We ran r2SCAN+rVV10 and r2SCAN on triclinic K₂SnSe₃ (potassium tin selenide) [P1̄, #2] and found that its position of the strongest infrared absorption band is 227 cm^-1, its IR intensity of the most intense mode is 143 km/mol, its total IR intensity is 728 km/mol and its frequency of the highest polar LO mode is 286 cm^-1. When tetragonal TiSnO₄ (titanium tin oxide) [I4₁md, #109] is calculated with DFT-r2SCAN, the position of the strongest infrared absorption band is 335 cm^-1, the IR intensity of the most intense mode is 2493 km/mol, the total IR intensity is 9288 km/mol and the frequency of the highest polar LO mode is 771 cm^-1. We ran r2SCAN+rVV10 and r2SCAN on monoclinic C₄CsF₉O₃S [P2₁, #4] and found that its position of the strongest infrared absorption band is 1248 cm^-1, its IR intensity of the most intense mode is 657 km/mol, its total IR intensity is 4369 km/mol and its frequency of the highest polar LO mode is 1338 cm^-1. We ran r2SCAN+U and HSE06 on monoclinic RbCrV₂O₇ (rubidium chromium vanadium oxide) [P2/c, #13] and found that its position of the strongest infrared absorption band is 481 cm^-1, its IR intensity of the most intense mode is 1924 km/mol, its total IR intensity is 9006 km/mol and its frequency of the highest polar LO mode is 1045 cm^-1.